{"formula": "amorphous In-Zn oxide (In:Zn = 2:1)", "case": "In atom (neighbours O at 2.05, 2.11, 2.12, 2.20 and 2.33 Å; nearest metal Zn at 3.03 Å; 2.74 Å from the defect) at interstitial H (charge +1; as a hydroxyl; nearest metals In at 2.6 Å, In at 2.6 Å, In at 2.7 Å, Zn at 2.8 Å and Zn at 2.9 Å)", "xc": "r²SCAN ΔSCF", "remark": "not checked against measurements; a learned potential made the glass; without the cell's charged background, about 0.2 eV higher per unit of positive charge", "core-electron binding energy shift ΔCEBE of In 3d from the In mean in the defect-free film [eV]": 0.33}
{"formula": "amorphous In-Ga-Zn oxide (In:Ga:Zn = 3:2:1)", "case": "In atom (with a share of the trapped electrons; neighbours O at 2.07, 2.17, 2.20 and 2.27 Å; nearest metal In at 2.79 Å; 2.82 Å from the defect) at interstitial H (charge -1; as a hydroxyl; nearest metals Ga at 2.4 Å, In at 2.8 Å, In at 3.0 Å, In at 3.2 Å and Ga at 3.2 Å)", "xc": "HSE06 ΔSCF on r²SCAN geometries", "remark": "not checked against measurements; a learned potential made the glass; it may ionize in a larger cell; metals trap two of the electrons, and in HSE06 such forms are almost never as stable as charge +1; includes a lasting rearrangement of the glass; without the cell's charged background, about 0.2 eV higher per unit of positive charge", "core-electron binding energy shift ΔCEBE of In 3d from the In mean in the defect-free film [eV]": -0.52}